Simulation summary

| Formula | Symmetry | System | Method | Result |
|---|---|---|---|---|
| K3MnO3Se | R3c | - | r²SCAN | calculated least direct gap 1.86 eV |
| tetragonal Ba₂Zn₃Ga₅ | P4̄m2 | - | r²SCAN | unscreened plasma energy of free electrons 4.67 eV; least unscreened plasma energy over polarisations 3.63 eV; lowest plasmon 11.53 eV; plasmonic quality −ε1/ε2 at 633 nm 0.24; sunlight absorbed by an opaque piece 37 %; daylight through a 10 nm film 22 % |
| monoclinic Mg₃InSn₂ | C2/c | - | r²SCAN | resistivity times mean free path along worst axis 25.8 ×10⁻¹⁶ Ω m² |
| rhombohedral Rb₃Y₃TiS₈ | R3̄m | - | r2SCAN with spin–orbit coupling | valence spin splitting 0.00 meV; valence spin splitting coefficient α 0.00 eV Å; conduction spin splitting 0.00 meV; conduction spin splitting coefficient α 0.00 eV Å |
| tetragonal NbPt₆Zn | P4/mmm | - | r²SCAN | unscreened plasma energy of free electrons 3.40 eV; least unscreened plasma energy over polarisations 3.30 eV; sunlight absorbed by an opaque piece 38 %; daylight through a 10 nm film 10 %; width of hyperbolic range 0.00 eV; mean interband ε2 from 800 to 2500 nm 42 |
| tetragonal Ca₂Cu₃ZnSn₄ | P4̄m2 | - | r²SCAN | mean interband ε2 from 800 to 2500 nm 21 |
| monoclinic Sc₄SnTe₄ | C2/m | - | r2SCAN+rVV10 | interband ε2 (3 eV) 11; interband ε2 (5 eV) 7.2 |
| Y5SnSe4 | I4/m | 119Sn Mössbauer spectrum | r2SCAN+rVV10 | isomer shift against CaSnO3 or SnO2 (Sn) 1.87 mm/s; quadrupole splitting (Sn) -0.17 mm/s; field gradient Vzz (Sn) 2.08 ×10²¹ V/m²; field gradient's asymmetry (Sn) 0.00 |
| monoclinic Au₇Zn₂Al | C2/c | - | HSE | calculated band gap 0.0 eV |
| orthorhombic LaNi₄Ir | Cmmm | - | r²SCAN | field gradient Vzz (La) -7.50 ×10²¹ V/m²; field gradient's asymmetry (La) 0.73; quadrupole coupling size (La) 37.4 MHz; highest NQR line (La) 7.55 MHz |
| rhombohedral Ti₈C₃O₃N | R3̄m | - | r²SCAN | field gradient Vzz (C) 0.41 ×10²¹ V/m²; field gradient's asymmetry (C) 0.29; field gradient Vzz (O) 0.89 ×10²¹ V/m²; field gradient's asymmetry (O) 0.12; quadrupole coupling size (O) 0.548 MHz; highest NQR line (O) 0.164 MHz |
| orthorhombic Rb₂PbO₃ | Cmc2₁ | - | r2SCAN shifted to the HSE06 gap | onset of direct absorption at 1 per μm 2.82 eV; calculated onset above band gap 0.09 eV; onset of direct absorption at 10 per μm 3.41 eV; direct absorption at 589 nm 0.00 per μm; efficiency of an ideal solar cell 0.5 μm thick by direct absorption 6.5 % |
| rhombohedral PdTi₄S₈ | R3̄m | - | r²SCAN | electrons per atom (filled shells, Pd 4d) 9.1; band centre from the Fermi level (filled shells, Pd 4d) -2.21 eV; electrons per atom (filled shells, Ti 3d) 2.6; band centre from the Fermi level (filled shells, Ti 3d) -3.58 eV; electrons per atom (filled shells, S 3p) 4.6; band centre from the Fermi level (filled shells, S 3p) -3.70 eV |
| hexagonal CaRh₃Ga₂ | P6/mmm | - | r²SCAN | absorption of a small sphere in water (400 to 700 nm) 23 μm²/μm³; absorption of a small sphere in water (700 to 1350 nm) 4.9 μm²/μm³ |
| hexagonal LaP | P6₃/mmc | - | r2SCAN+rVV10 | field gradient Vzz (La) -8.41 ×10²¹ V/m²; field gradient's asymmetry (La) 0.00; quadrupole coupling size (La) 41.9 MHz; highest NQR line (La) 8.98 MHz; field gradient Vzz (P) 0.94 ×10²¹ V/m²; field gradient's asymmetry (P) 0.00 |
| monoclinic Ti₃Mn₈In | Cm | - | r²SCAN | shear modulus 74.9 GPa; Young's modulus 167 GPa; Poisson ratio 0.12; density 6.51 g/cm³; hydrostatic bulk modulus 72.2 GPa; universal anisotropy index 0.09 |